Computed values

According to GW (G₀W₀@r2SCAN), substitutional tellurium on the indium site (site 1 of 2) in monoclinic indium vanadate (C2/m) (dopant: Te, 25%) has a calculated largest energy gap near the Fermi level of 2.194 eV and a calculated energy gap between occupied and unoccupied states of 2.194 eV.
According to DD-PBE0, a neutral bromine vacancy (site 2 of 3) in Sr₄BiBr₅ (C2/m) (simulation box of 30 atoms) has a calculated largest energy gap near the Fermi level of 1.570 eV, a calculated energy gap between occupied and unoccupied states of 1.570 eV, a total magnetic moment per cell of 1 μ_B and a highest spin moment of any atom of 0.022 μ_B.
At the HISS level, Cd₈S₅SeTe₂ (Pmm2) shows a calculated largest energy gap near the Fermi level of 1.736 eV and a calculated energy gap between occupied and unoccupied states of 1.736 eV.
According to HSE06, substitutional selenium on the bromine site (site 3 of 5) in Li₄CuBr₅ (R3m) (1 of 15 replaced) has a calculated largest energy gap near the Fermi level of 3.242 eV and a calculated energy gap between occupied and unoccupied states of 0.000 eV.
At the TASK level, Cd substituting for Hf in cotunnite HfO2 (Pnma) (1 in 8) shows a calculated largest energy gap near the Fermi level of 4.639 eV and a calculated energy gap between occupied and unoccupied states of 0.000 eV. Measurements on undoped HfO2 (monoclinic, P21/c) find a band gap of 6.0 eV (approximate).
According to DD-RSH-CAM, substitutional chromium on the molybdenum site in K₂BaMo₂O₈ (R-3m) (1 of 4 replaced) has a calculated largest energy gap near the Fermi level of 6.819 eV and a calculated energy gap between occupied and unoccupied states of 6.819 eV.
At the optB88-vdW level, B2 barium telluride shows a calculated largest energy gap near the Fermi level of 0.517 eV and a calculated energy gap between occupied and unoccupied states of 0.517 eV.
At the B3LYP level, substitutional antimony on the bismuth site in CsRb₂BiF₆ (R3) (1 of 4 replaced) shows a calculated largest energy gap near the Fermi level of 5.874 eV and a calculated energy gap between occupied and unoccupied states of 5.874 eV.
At the PBEsol level, CdHgTe₂ (P3₁21) shows a calculated largest energy gap near the Fermi level of 0.732 eV and a calculated energy gap between occupied and unoccupied states of 0.732 eV.
According to rVV10, substitutional tellurium on the germanium site in orthorhombic germanium monoselenide (1 of 16 replaced) has a calculated largest energy gap near the Fermi level of 0.344 eV and a calculated energy gap between occupied and unoccupied states of 0.344 eV. Experiment gives undoped GeSe (orthorhombic, Pnma) a band gap of 1.16 eV.
According to MN12-SX, substitutional aluminum on the indium site in In₂Ga₂P₃As (Amm2) (1 of 8 replaced) has a calculated largest energy gap near the Fermi level of 1.318 eV and a calculated energy gap between occupied and unoccupied states of 1.318 eV.
According to HSE06, As substituting for Te (site 1 of 4) in Cd7Se3Te4 (R3m) (1 in 12) (remark: doubtful) has a calculated largest energy gap near the Fermi level of 0.872 eV, a total magnetic moment per cell of 0.000 μ_B and a highest spin moment of any atom of 0.000 μ_B.
At the HSE06 level, neutral indium on the scandium site in YSc₂InN₄ (Cmmm) (simulation box of 32 atoms) shows a calculated largest energy gap near the Fermi level of 1.995 eV and a calculated energy gap between occupied and unoccupied states of 1.995 eV.
At the v2-sregTM level, KCN (potassium cyanide) (Pmmn) shows a calculated largest energy gap near the Fermi level of 5.372 eV and a calculated energy gap between occupied and unoccupied states of 5.372 eV.
According to HSE06, γ-yttrium pyrosilicate has a calculated largest energy gap near the Fermi level of 6.739 eV and a calculated energy gap between occupied and unoccupied states of 6.739 eV.
At the HSE06 level, a neutral hydrogen vacancy (site 2 of 3) in LiH₃Se₂O₆ (P1) (simulation box of 72 atoms) shows a calculated largest energy gap near the Fermi level of 3.954 eV, a calculated energy gap between occupied and unoccupied states of 1.990 eV, a total magnetic moment per cell of 1 μ_B and a highest spin moment of any atom of 0.304 μ_B. In the lab, undoped LiH3Se2O6 (Pc) shows an optical gap of 4.9 eV (single crystal, 293 K, optical absorption edge).